Crystal  System  Functional  Remark  Bader charge of the attacked Ca [e]  Bader charge of the leaving O [e]
non-crystalline CaMgSi2O6  reaction Ca-O + H2O → Ca-OH + H-O of one molecule with one Ca-O bond, at one 2.24 Å bond picked for a low transition state, with the attacked Ca bonded to 5 O, and the leaving O to 1 Si, 1 Mg and 1 Ca at angles of 99° and 107° to the bond, before the molecule comes  r2SCAN+rVV10  a learned potential made the glass  1.61  -1.60